Simulation summary

clean (110) surface of molybdenum, band of the skeletal bend at C bonded to two C, Mo and N (mixed with the symmetric Mo-N stretch of NH bonded to C and two Mo; the 3rd highest in wavenumber of 3 such; one mode per cell) at the reacting site after the step aniline → NHPh* + H* (aniline dissociates at a bond to H), 1.1 nm² cell
functional: r2SCAN+rVV10
remark: the product may have lower forms
share of the named motion in the band: 26 %

amorphous Ga-Zn-O with Ga:Zn = 1:5, Zn atom (bonded to 4 O at 1.93 to 2.02 Å), defect-free, quenched sample 6
functional: LAK on r2SCAN geometries
remark: such values missed their lab check; a learned potential made the glass
quadrupole coupling C_Q of ⁶⁷Zn: 30.2 MHz

β-Si3N4(10-10) with 4.5 NH2 and 4.5 NH per nm², etch step (*N)3SiF + HF(g) + NH3(g) → (*N)2SiF2 + *NH + NH3(g) (HF breaking the Si-N back bond, with NH3 as the proton's relay), 1.32 nm² cell
functional: HSE06-D3(BJ)//r2SCAN+rVV10 with a CCSD(T) cluster correction
remark: not checked against measurements; a better way to the gas may need less
desorption energy of the gaseous product: 0.45 eV

glassy As2Se3, reaction As-As + HCl → As-Cl + H-As of one molecule with one As-As bond, at one 2.55 Å bond picked for a low transition state, with the attacked As bonded to 2 Se and 1 As, and the leaving As to 1 Se and 2 As at angles of 85° and 101° to the bond, in the product
functional: r2SCAN+rVV10
remark: a learned potential made the glass
distance from the attacked As to the leaving As: 4.05 Å
distance from the attacked As to the molecule's Cl: 2.23 Å
distance from the molecule's Cl to the transferred H: 4.71 Å
distance from the leaving As to the transferred H: 1.53 Å